Relaxed structures from a DFT study of a regular Ga atom (as a self-trapping site) near the interface of amorphous SiO2 on amorphous InGaZnO4

They can include metastable forms and reference structures, such as a clean host or a free molecule. Learned potentials proposed many of the starting structures, and made any amorphous part.

A periodic cell (Ga20In20O150Si35Zn20, charge -1, net moment 1 μB), relaxed in HSE06:
245
Lattice="11 0 0 0 11 0 0 0 26.3236" pbc="T T T"
Si 9.31 10.075 0.088
O 7.622 9.982 0.159
O 9.766 0.55 0.366
O 6.727 1.907 0.399
O 1.551 7.511 0.512
Zn 8.855 2.149 0.581
O 4.646 3.76 0.551
Zn 0.445 5.812 0.593
Ga 6.277 0.17 0.716
O 2.165 2.519 0.713
O 2.169 10.487 0.803
In 5.389 5.81 0.93
O 9.544 6.053 1
O 6.663 7.455 1.105
O 9.985 9.048 1.17
In 8.624 7.59 1.91
Ga 0.914 8.71 1.937
Zn 2.988 3.889 1.986
In 1.912 1.018 2.198
O 9.051 3.231 2.161
O 1.05 4.742 2.189
O 6.042 10.784 2.471
O 4.303 5.408 2.676
Zn 4.611 9.386 2.744
O 2.695 8.466 2.848
Ga 10.686 3.614 2.858
O 10.95 7.484 3.098
O 0.742 10.261 3.112
O 5.988 2.848 3.187
O 0.43 2.005 3.295
O 3.116 2.535 3.437
O 3.508 10.938 3.355
Zn 7.853 2.501 3.454
O 8.155 8.555 3.678
Ga 5.546 4.518 3.801
Zn 3.651 6.996 3.756
O 7.009 5.625 3.924
Zn 0.792 5.907 3.913
Zn 7.404 10.308 3.855
In 5.032 1.21 4.017
O 8.548 0.85 4.228
Ga 2.227 9.86 4.164
O 5.126 8.216 4.274
O 10.357 4.523 4.496
In 10.627 0.625 4.647
In 9.943 8.174 4.798
O 2.408 6.143 4.95
Zn 6.83 7.401 4.874
Ga 2.547 2.21 5.171
O 6.16 10.898 5.272
O 1.727 0.567 5.391
In 8.41 4.946 5.372
O 4.752 4.583 5.464
O 7.283 3.175 5.604
O 2.618 9.021 5.718
O 10.562 9.849 5.731
O 4.24 1.883 5.904
O 8.591 6.955 5.857
Zn 5.048 9.323 5.977
O 0.184 7.019 6.12
O 10.096 1.864 6.307
O 1.858 3.562 6.264
Zn 10.861 3.657 6.33
Ga 3.14 4.981 6.296
In 7.913 1.255 6.351
Ga 1.887 7.533 6.527
Ga 5.643 3.531 6.746
O 6.22 7.954 6.961
O 9.441 4.785 7.299
In 1.977 10.494 7.251
O 2.991 6.383 7.459
Ga 9.996 6.632 7.515
O 8.165 10.521 7.46
Ga 4.488 0.981 7.639
O 6.115 1.841 7.612
Zn 10.029 9.837 7.603
O 4.239 10.158 7.567
O 6.574 4.913 7.701
O 3.983 3.892 7.907
Ga 7.52 8.852 7.887
O 2.731 1.262 8.183
O 1.592 8.628 8.199
Zn 10.35 1.662 8.336
O 9.21 8.136 8.281
Zn 5.687 6.628 8.387
O 8.472 2.227 8.454
Ga 2.383 3.022 8.463
O 0.304 10.987 8.462
Ga 7.966 4.032 8.598
O 0.552 3.254 8.753
O 0.35 6.172 8.802
Ga 6.797 1.486 9.4
In 2.288 6.965 9.409
O 4.351 7.636 9.514
O 6.831 9.125 9.592
O 5.018 0.719 9.688
Ga 10.779 4.681 9.663
In 4.737 9.624 9.691
Zn 4.821 4.09 9.817
O 6.616 3.304 9.941
O 8.946 4.867 9.947
Zn 0.922 9.637 9.983
O 3.113 3.016 10.261
O 6.305 6.14 10.449
O 3.496 5.558 10.584
O 7.659 0.725 10.84
O 2.857 10.117 10.76
In 8.343 9.696 10.866
O 10.308 10.331 10.871
In 3.168 1.116 11.005
O 1.39 7.989 11.11
Ga 7.939 5.829 11.225
O 0.534 4.959 11.334
Ga 4.787 6.735 11.317
O 9.78 2.486 11.461
Zn 2.371 4.28 11.531
O 9.001 7.247 11.686
In 7.75 2.665 11.794
Ga 10.602 0.877 11.858
O 1.298 1.567 12.009
O 4.75 8.471 12.085
O 5.745 2.495 12.376
In 0.134 6.892 12.353
Zn 10.578 3.821 12.627
O 7.616 4.626 12.589
In 2.7 8.903 12.723
O 7.571 9.478 12.785
O 3.631 1.132 13.082
O 4.58 5.699 13.089
O 9.951 0.029 13.435
O 2.201 6.848 13.401
O 2.471 4.162 13.469
Zn 8.518 7.907 13.516
Ga 5.766 9.191 13.527
Si 5.14 1.535 13.56
O 5.949 0.126 13.685
Zn 7.929 0.201 13.694
O 10.257 5.478 13.667
O 10.408 8.367 13.716
O 1.385 10.102 13.784
In 5.977 4.22 13.893
Si 3.133 5.614 13.903
In 1.93 2.055 14.002
O 8.25 2.085 14.014
O 10.883 2.676 14.167
Si 10.85 9.854 14.164
O 6.702 7.785 14.429
O 4.106 9.214 14.531
O 5.14 2.539 14.797
Si 9.487 2.528 14.983
Si 9.776 5.431 15.204
O 8.681 6.621 15.443
O 6.366 5.318 15.519
O 3.428 5.636 15.495
O 9.111 4.003 15.554
Si 7.038 6.731 15.631
O 10.372 10.001 15.724
O 2.129 1.991 15.976
O 0.057 5.665 16.144
Si 4.083 9.688 16.089
O 9.739 1.526 16.224
O 5.395 10.603 16.302
O 2.77 10.501 16.529
O 7.911 10.759 16.514
Si 9.518 10.991 16.665
Si 3.61 5.121 17.02
Si 2.493 0.988 17.146
O 4.406 3.741 17.082
O 6.686 7.39 17.061
O 4.257 8.455 17.104
Si 6.525 0.19 17.266
O 6.329 1.789 17.419
O 2.115 4.966 17.647
Si 0.595 5.507 17.64
Si 4.974 2.526 17.948
Si 5.293 7.495 17.877
O 3.805 1.415 18.015
O 4.478 6.112 17.968
O 1.298 0.914 18.231
O 9.955 10.745 18.192
O 0.557 6.996 18.285
O 10.617 4.536 18.495
O 6.466 10.543 18.747
Si 10.948 0.695 19.051
O 10.11 2.057 19.282
O 5.757 8.077 19.326
O 5.354 3.087 19.425
O 2.592 8.111 19.598
Si 1.151 7.382 19.72
Si 10.36 3.566 19.758
Si 5.872 9.6 19.904
O 4.344 9.95 20.329
O 0.293 0.026 20.47
O 3.126 4.003 20.458
O 0.167 8.395 20.503
O 1.349 6.027 20.561
O 0.662 3.519 20.699
Si 4.707 3.838 20.679
O 9.115 4.084 20.672
O 5.271 5.347 20.872
Si 3.331 8.817 20.859
Si 1.779 4.58 21.103
O 6.73 9.775 21.248
Si 0.616 9.717 21.338
O 4.048 7.645 21.729
O 2.186 9.57 21.712
O 4.971 2.99 22.024
Si 5.017 6.399 22.07
Si 8.822 3.96 22.258
O 6.475 6.962 22.418
O 7.545 3.021 22.52
O 1.917 4.746 22.693
O 10.837 9.803 22.726
O 8.9 8.036 22.817
Si 6.77 10.358 22.775
O 6.09 0.822 22.875
O 8.535 5.414 22.949
Si 6.12 2.419 22.998
O 10.153 3.432 22.997
O 8.352 10.601 23.076
Si 7.86 6.874 23.2
O 4.369 5.569 23.325
Si 9.436 9.46 23.404
O 6.122 9.348 23.826
Si 2.917 5.086 23.9
O 5.79 2.884 24.512
Si 10.563 3.471 24.569
O 2.368 6.381 24.715
O 0.735 2.391 24.814
O 2.962 3.725 24.784
O 7.599 6.907 24.804
O 9.68 9.391 24.986
O 2.979 0.953 25.082
O 2.831 9.113 25.068
O 10.887 4.962 25.156
O 9.136 3.199 25.322
Si 2.243 2.392 25.423
In 6.198 8.456 25.631
In 8.698 5.28 25.666
Si 2.753 7.608 25.709
Si 3.173 10.514 25.867
Si 5.951 3.222 26.088
O 4.303 7.301 26.183
O 6.867 4.565 26.302
O 4.78 10.346 26.291
